Calculations on PtPd2NiSi4 (Pm, No. 6) (under uniaxial strain of +3% in the [010] direction, other dimensions fixed) with PBEsol yield an average DOS within approximately ±0.2 eV of the Fermi level of 0.268 states/eV per atom, an elastic strain energy of 8.451 meV atom⁻¹ and a uniaxial stress (+ tensile, − compressive) of 6.406 GPa. With optB86b-vdW, we obtain for PdNiGeSi (Pm) (+2.4% uniaxial strain along [100]) an average DOS within approximately ±0.2 eV of the Fermi level of 0.298 states/eV per atom. With LDA (VWN), we obtain for hcp Y (P63/mmc) (+0.75% uniaxial strain along [11-20]) an average DOS within approximately ±0.2 eV of the Fermi level of 2.014 states/eV per atom and an average band velocity magnitude at EF of 2.550 10⁵ m/s. Calculations on CaIn2C2 (P2/m, No. 10) with PBE yield an average DOS within approximately ±0.2 eV of the Fermi level of 0.289 states/eV per atom. Calculations on Ta2NbCN2 (Pm, No. 6) (in the Ta2VCN2 lattice) with rSCAN yield an average DOS within approximately ±0.2 eV of the Fermi level of 0.205 states/eV per atom. With PBE, we obtain for PtZn (P4/mmm, No. 123) (in the NiZn lattice) an average DOS within approximately ±0.2 eV of the Fermi level of 0.183 states/eV per atom, an average band velocity magnitude at EF of 12.91 10⁵ m/s, a Voigt–Reuss–Hill shear modulus of 132.0 GPa, a Hill-averaged Young's modulus of 358.9 GPa, a second-order elastic constant C11 of 649.0 GPa and a second-order elastic constant C12 of 270.7 GPa. Calculations on Au (+4.5% biaxial strain parallel to (001), zero out-of-plane strain) with WC yield an average DOS within approximately ±0.2 eV of the Fermi level of 0.312 states/eV per atom and an average band velocity magnitude at EF of 12.84 10⁵ m/s. Calculations on TaNbCN (Pmm2, No. 25) with LDA yield an average DOS within approximately ±0.2 eV of the Fermi level of 0.551 states/eV per atom and an average band velocity magnitude at EF of 3.655 10⁵ m/s. With PBEsol, we obtain for Mn3Co3Pt2 (P4mm, No. 99) (remark: not the ground state) an average DOS within approximately ±0.2 eV of the Fermi level of 0.986 states/eV per atom, a spin polarization near the Fermi level of -31.69 % and a largest atomic spin magnetic moment of 3.436 Bohr magnetons. With rev-vdW-DF2, we obtain for TaWMoP3 (R3, No. 146) an average DOS within approximately ±0.2 eV of the Fermi level of 0.500 states/eV per atom. Calculations on IrRhPt6 (P-6m2, No. 187) ((0001) biaxial strain, ε = -3.6%) with rev-vdW-DF2 yield an average DOS within approximately ±0.2 eV of the Fermi level of 1.548 states/eV per atom. With r²SCAN+SOC, we obtain for an atomically thin sheet of Ta4ReS10 an average DOS within approximately ±0.2 eV of the Fermi level of 0.444 states/eV per atom. With LDA, we obtain for an atomically thin sheet of TiSnS4 an average DOS within approximately ±0.2 eV of the Fermi level of 0.153 states/eV per atom. With PBEsol, we obtain for SnSi3C2Ge2 (Pm) (+2.4% shear strain between [001] and [010]) (remark: doubtful: the k-mesh, or the interpolation on it, may be too coarse) an average DOS within approximately ±0.2 eV of the Fermi level of 0.244 states/eV per atom. With PBEsol, we obtain for CoPt (Pm-3m, No. 221) an average DOS within approximately ±0.2 eV of the Fermi level of 1.697 states/eV per atom, an average band velocity magnitude at EF of 2.339 10⁵ m/s, a spin polarization near the Fermi level of -86.09 % and a largest atomic spin magnetic moment of 1.945 Bohr magnetons. As measured, CoPt (CuAuI type, P4/mmm) has an ordered moment of 1.6 μB (for Co, atomically ordered). With PBEsol, we obtain for TaNbRu6 (P4/mmm) (+1.5% biaxial strain in the (100) plane, other dimensions held) an average DOS within approximately ±0.2 eV of the Fermi level of 1.191 states/eV per atom, an elastic strain energy of 12.20 meV atom⁻¹ and an average in-plane stress (tensile positive) of 9.103 GPa. With PBEsol, we obtain for WMoSi4 (C2/m) (+2.25% biaxial strain in the (001) plane) an average DOS within approximately ±0.2 eV of the Fermi level of 0.121 states/eV per atom. Calculations on LiCu3 (I4/mmm, No. 139) ((110) biaxial strain, ε = -1%) with PBEsol yield an average DOS within approximately ±0.2 eV of the Fermi level of 0.308 states/eV per atom and an average band velocity magnitude at EF of 8.841 10⁵ m/s. With LDA, we obtain for FePt2Ni5 (P4/mmm, No. 123) ((001) biaxial strain, ε = -1.5%) an average DOS within approximately ±0.2 eV of the Fermi level of 1.317 states/eV per atom, a spin polarization near the Fermi level of -50.41 % and a largest atomic spin magnetic moment of 2.813 Bohr magnetons. Calculations on 2H-NbSe2 with r²SCAN yield an average DOS within approximately ±0.2 eV of the Fermi level of 0.877 states/eV per atom. With PBE, we obtain for ZrRuNiSi2 (I-4m2, No. 119) an average DOS within approximately ±0.2 eV of the Fermi level of 0.495 states/eV per atom, an isotropically averaged Drude plasma energy of 4.458 eV, an ωp (basal plane) of 3.841 eV, a free-carrier plasma energy in the c direction of 5.487 eV, a ρ × λ (directional average) of 12.61 10⁻¹⁶ Ω m² and an in-plane ρλ product of 15.87 10⁻¹⁶ Ω m². Calculations on IrPb (P6/mmm, No. 191) with PBEsol yield an average DOS within approximately ±0.2 eV of the Fermi level of 0.377 states/eV per atom. With SCAN, we obtain for ZrCu2Hg (Fm-3m, No. 225) an average DOS within approximately ±0.2 eV of the Fermi level of 0.307 states/eV per atom and an average band velocity magnitude at EF of 6.118 10⁵ m/s. With MS2, we obtain for NiCu2Zn (P4/mmm, No. 123) an average DOS within approximately ±0.2 eV of the Fermi level of 0.267 states/eV per atom and an average band velocity magnitude at EF of 6.469 10⁵ m/s. Calculations on β-Sn (I4_1/amd, No. 141) (under uniaxial strain of -0.8% in the [110] direction) with PBE yield an average DOS within approximately ±0.2 eV of the Fermi level of 0.500 states/eV per atom, an average band velocity magnitude at EF of 12.39 10⁵ m/s, an elastic strain energy of 0.310 meV atom⁻¹ and a uniaxial stress (+ tensile, − compressive) of -0.493 GPa. With rev-vdW-DF2, we obtain for SnReS2Se2 (P3m1) an average DOS within approximately ±0.2 eV of the Fermi level of 0.438 states/eV per atom, a spin polarization near the Fermi level of 46.64 % and a largest atomic spin magnetic moment of 0.815 Bohr magnetons. Calculations on NbWS4 (P-6m2, No. 187) ((0001) biaxial strain, ε = -0.5%) with LAK yield an average DOS within approximately ±0.2 eV of the Fermi level of 0.413 states/eV per atom. With PW91, we obtain for TaNbAsP (Imm2) (-1.2% biaxial strain in the (010) plane) an average DOS within approximately ±0.2 eV of the Fermi level of 0.143 states/eV per atom. Calculations on LuFeBC (P4mm, No. 99) with LDA yield an average DOS within approximately ±0.2 eV of the Fermi level of 0.688 states/eV per atom, a spin polarization near the Fermi level of -51.86 % and a largest atomic spin magnetic moment of 1.303 Bohr magnetons. With r²SCAN, we obtain for La2ScTiO6 (Fm-3m, No. 225) (in the La2ScAlO6 lattice) an average DOS within approximately ±0.2 eV of the Fermi level of 0.401 states/eV per atom. Calculations on AlWCo6 (P-6m2, No. 187) with PBEsol yield an average DOS within approximately ±0.2 eV of the Fermi level of 1.220 states/eV per atom, a spin polarization near the Fermi level of -45.37 % and a largest atomic spin magnetic moment of 0.956 Bohr magnetons. Calculations on La2RuAlO6 (Fm-3m, No. 225) with PBE yield an average DOS within approximately ±0.2 eV of the Fermi level of 0.422 states/eV per atom.